Q: What does r2SCAN+rVV10 give for the band of the Ge-O stretch of OH bonded to Ge (one mode per cell) at the reacting site after the step H2O(g) → OH* + H* (at the two atoms of one dimer (bare Ge and bare Ge)) on Si(001)-(2×1):H surface (termination intact outside the sites involved) (slab model with a cell area of 2.4 nm²) (remark: the product may have lower forms)?
A: The ν̃_harm is 643 cm^-1 and the ω_harm (D in place of H) is 630 cm^-1.

Task: estimate the DFT (PBEsol) result for Rh (Fm-3m, #225) (constant hydrostatic P = −2 GPa, (111)[11-2] shear, other σ_ij relaxed, stress and strain referenced to the state under P alone).
Answer: shear force per unit deformed area at 1.4% shear strain 2.06 GPa, shear force per unit deformed area at 3.5% shear strain 4.97 GPa, shear force per unit deformed area at 7% shear strain 9.14 GPa, shear force per unit deformed area at 10.5% shear strain 12.1 GPa, shear force per unit deformed area at 12.2% shear strain 12.9 GPa and shear force per unit deformed area at 14% shear strain 13.4 GPa

Q: What does DFT (r2SCAN) give for C on Si's site next to Zr on Si's site in α-quartz SiO2 (P3221) (charge 0, atom: C with 4 O at 1.36 to 1.41 Å, part of the defect)?
A: The ground-state Bader charge of C is 2.31 e.

Task: estimate the PBEsol on rescaled r2SCAN geometries result for a freestanding NW (wire axis ∥ [100], D = 0.44 nm) of Mo (Im-3m, #229) (3 atoms per unit cell, T = 300 K, transport along the wire axis) (remark: not checked against measurements; partly reconstructed from the ideal cut).
Answer: conductance in the ballistic limit 1.66 G₀, ballistic electrical conductance divided by cross-section area 0.878 ×10¹⁵ S/m², ballistic G/A as a fraction of the bulk value 0.669, relative conductivity σ/σ_bulk (constant-τ approximation, same τ for both) 0.238 and percentage of ballistic conductance carried by majority-spin electrons 48 %

Q: What does ωB97M-V//ωB97X-D3(BJ) give for gaseous TiCl(OMe)3 (name: chlorotrimethoxotitanium)?
A: The O 2p component of the MO emptied upon vertical ionization is 46 %, the Cl 3p component of the MO emptied upon vertical ionization is 40 %, the H 1s component of the MO emptied upon vertical ionization is 8 %, the C 2p component of the MO emptied upon vertical ionization is 4 % and the root-mean-square (RMS) radius of the orbital from which the electron is removed in vertical ionization is 2.2 Å.

Task: estimate the DFT (r2SCAN) result for W on Si's site in 3C-SiC (F-43m) (in its lowest form at each charge) (remark: not checked against measurements).
Answer: V_rel (q = +1, E_F = VBM) 6.7 Å^3, relaxation volume in charge state +1 with the Fermi level at the conduction band minimum 6.2 Å^3, biaxial strain coefficient of the defect formation energy ((001) plane, tensile positive), lowest value over all orientations, charge state +1, Fermi energy at the valence-band edge -146 meV/%, max. slope of formation energy vs. (001) biaxial tensile strain across orientational variants of the defect, q = +1, E_F = VBM -90 meV/%, minimum ∂E_form/∂ε over orientations, uniaxial tension along [110] with lateral relaxation, charge state +1, Fermi level at E_v -78 meV/% and max. dE_f/dε over orientations (uniaxial stress ∥ [110], tensile ε > 0, q = +1, E_F = E_VBM) -48 meV/%

Task: estimate the r2SCAN-D4//ωB97X-D3(BJ) result for the gas-phase DEA reaction BrCN + e⁻ → CN + Br⁻ (parent molecule: cyanogen bromide) (remark: not checked against measurements).
Answer: E_th (thermochemical, 0 K) 0.51 eV

Task: estimate the ωB97M-V//ωB97X-D3(BJ) result for the gas-phase ion-pair formation e⁻ + Te(iPr)Cl → TeCl⁻ + iPr⁺ + e⁻ (remark: not checked against measurements).
Answer: E_th (thermochemical, 0 K) 7.02 eV